Simulation summary

- MnRuSr4O8 in Cmmm: sX-LDA (remark: not the ground state) largest on-site spin moment 3.933 μB
- Tm2Si2O7 in C2/m: HSE06 hybrid DFT (remark: not the ground state) largest on-site spin moment 1.974 μB
- CuAgAsO4 in I-4, neutral antisite Ag on the Cu sublattice, 28-atom simulation cell: DFT (PBEsol) largest on-site spin moment 0.484 μB
- matlockite-type GdOCl: SOGGA largest on-site spin moment 6.783 μB
- MnLiF4 in P21/c, (010) surface, d_slab = 4.6 Å: HSEsol largest on-site spin moment 3.400 μB
- CrAsSe in Pca21: MS0 largest on-site spin moment 2.977 μB
- TlKTe2 in I4/mcm, Pb substituting for Tl, 1-in-8 replacement: HISS largest on-site spin moment 0.115 μB
- MnTl2Cl2Br4 in I4/mmm: r²SCAN+rVV10 largest on-site spin moment 3.068 μB
- ZnNi4O5, (001) thin film, slab thickness ca. 7 Å, Miller indices {110} in the underlying cubic lattice, Fe substitution at the outermost Ni positions: HSE06 hybrid DFT largest on-site spin moment 3.475 μB
- FeCaBaN2 in C2/m, (010) surface, d_slab = 4.9 Å: HSE06 hybrid DFT (remark: not the ground state) largest on-site spin moment 2.292 μB
- NiAs-type MgTe, Ge substituting for Te, 1-in-24 replacement: HSE06 hybrid DFT (remark: doubtful) largest on-site spin moment 0.757 μB
- VCaO2 in C2/m: BLYP largest on-site spin moment 2.358 μB